Simulation summary

According to HISS, a free-standing 2D crystal of HfSe₆Ta₂ (C2/m) (2L) has a workfunction of 5.1 eV.
According to PBEsol+SOC, the (100) surface plane of InNi₂Pu₂ (P4/mbm) (3.5 Å thick) (remark: not the ground state) has a workfunction of 2.9 eV.
At the DFT-PBEsol level, the (100) surface plane of Cr₃V₂W (Cmmm) (8.3 Å thick) shows a workfunction of 4.8 eV.
At the r²SCAN+SOC level, the (110) surface plane of AgGaLaSc (F-43m) (10.1 Å thick) shows a workfunction of 3.1 eV.
At the DFT (r2SCAN) level, the (101) surface plane of BaCaSb (P4/nmm) (12.9 Å thick) shows a workfunction of 3.2 eV.
At the r²SCAN+D3(BJ)+SOC level, the (11-20) surface plane of LaScSe₂ (R-3m) (11.9 Å thick) shows a workfunction of 2.6 eV.
At the DFT (r2SCAN) level, a (11-20) slab of BaCuGeSr (roughly 9 angstroms thick, using the ordered phase's crystallographic axes, outermost barium atoms replaced by lithium) (remark: doubtful) shows a workfunction of 3.1 eV.
At the DFT (r2SCAN) level, the (10-10) surface plane of Sb₂SiZr₆ (P-62m) (13.0 Å thick) shows a workfunction of 3.7 eV.
At the DFT-PBEsol level, a (11-20) film of YbZnSn (about 9 Å thick, with In for the outermost Sn) shows a workfunction of 4.0 eV.
At the DFT (r2SCAN) level, the (110) surface plane of SrTl (Pm-3m) (17.0 Å thick) shows a workfunction of 2.9 eV.
At the HSE12 level, the (110) surface plane of Co₃Fe₂Pt₅ (P4/mmm) (7.6 Å thick) (remark: doubtful: the cells may be in different spin or electronic states, so their differences needn't come from the stated change) shows a workfunction of 4.7 eV.
According to DFT-PBEsol, the (001) surface plane of AlBTa (Cmcm) (7.7 Å thick) has a workfunction of 4.2 eV.
At the HISS level, the (110) surface of Y3PdCu2 (P4/mmm) (7.3 Å film) shows a workfunction of 3.2 eV.
According to r²SCAN+SOC, the (100) surface plane of Mo₃NbW (I4mm) (6.3 Å thick) has a workfunction of 4.0 eV.
According to DFT (LDA), the (110) surface of TaMoN (P4/nmm) (10.8 Å film) has a workfunction of 4.1 eV.
According to DFT-PBEsol, a (11-20) slab of AgPdSn₂ (~10 Å thick, outermost Sn replaced by Sb) has a workfunction of 4.7 eV.
According to hybrid DFT (HSE06), the (10-10) surface plane of AlFe₃Sc₂ (P6₃/mmc) (4.3 Å thick) has a workfunction of 3.0 eV.
At the DFT (r2SCAN) level, a (100) slab of Co₄Ga₃V (~8 Å thick ({110} of the parent cubic lattice), outermost Co replaced by Ir) shows a workfunction of 4.7 eV.
According to optB88-vdW, the (101) surface plane of PtTe (P4₂/mmc) (3.4 Å thick) has a workfunction of 5.7 eV.
At the DFT-PBEsol level, the (100) surface plane of AsScTe (P4/nmm) (7.8 Å thick) shows a workfunction of 4.8 eV.
According to DFT-PBEsol, the (100) surface plane of SSbSc₂ (Pnma) (9.9 Å thick) has a workfunction of 4.1 eV.
At the DFT-PBEsol level, substitutional antimony on the tellurium site (site 1 of 3) in a sheet of SeTe₃W₂ (1-in-18 replacement) (remark: doubtful) shows a workfunction of 4.6 eV.
According to SG4, the (100) surface of YCoGe2 (Cmcm) (6.1 Å film) has a workfunction of 4.0 eV.
At the DFT-PBEsol level, the (110) surface plane of Al₃Co₂Nb (P4/mmm) (4.0 Å thick) shows a workfunction of 4.6 eV.